formula  space group  theory  result
Ag₂Pt₃Se₈  #12  r²SCAN  average QTAIM atomic volume of Ag 21.0 Å^3; average QTAIM atomic volume of Pt 17.9 Å^3; average QTAIM atomic volume of Se 25.3 Å^3
CuGa₈  #139  r²SCAN  average QTAIM atomic volume of Cu 14.3 Å^3; average QTAIM atomic volume of Ga 17.0 Å^3
C₁₀H₂₀O₂  #4  r2SCAN+rVV10  average QTAIM atomic volume of C 7.8 Å^3; average QTAIM atomic volume of H 6.5 Å^3; average QTAIM atomic volume of O 15.2 Å^3
Ni₃Pd₅  #123  r²SCAN  average QTAIM atomic volume of Ni 10.7 Å^3; average QTAIM atomic volume of Pd 15.1 Å^3
Fr₂GeAs₂  #72  r2SCAN+rVV10  average QTAIM atomic volume of Fr 45.4 Å^3; average QTAIM atomic volume of Ge 18.1 Å^3; average QTAIM atomic volume of As 39.6 Å^3
La₄Zn₃O₉  #62  r²SCAN  average QTAIM atomic volume of La 18.5 Å^3; average QTAIM atomic volume of Zn 9.3 Å^3; average QTAIM atomic volume of O 13.4 Å^3
MgScNb2N4  P2/m  r²SCAN  average QTAIM atomic volume of Mg 4.6 Å^3; average QTAIM atomic volume of Sc 8.5 Å^3; average QTAIM atomic volume of Nb 10.8 Å^3; average QTAIM atomic volume of N 12.7 Å^3
AcGa  Cmcm  r²SCAN  average QTAIM atomic volume of Ac 31.6 Å^3; average QTAIM atomic volume of Ga 30.5 Å^3
Sc3Cu4Ga2  P-3m1  r²SCAN  average QTAIM atomic volume of Sc 11.1 Å^3; average QTAIM atomic volume of Cu 16.8 Å^3; average QTAIM atomic volume of Ga 18.8 Å^3
LiTlZrF₆  #163  r²SCAN  average QTAIM atomic volume of Li 3.0 Å^3; average QTAIM atomic volume of Tl 32.1 Å^3; average QTAIM atomic volume of Zr 9.9 Å^3; average QTAIM atomic volume of F 16.9 Å^3
LaCuAgSi₂  #119  r²SCAN  average QTAIM atomic volume of La 21.2 Å^3; average QTAIM atomic volume of Cu 14.9 Å^3; average QTAIM atomic volume of Ag 19.0 Å^3; average QTAIM atomic volume of Si 18.6 Å^3
Sc₄WRu₅  #123  r²SCAN  average QTAIM atomic volume of Sc 9.9 Å^3; average QTAIM atomic volume of W 14.6 Å^3; average QTAIM atomic volume of Ru 21.1 Å^3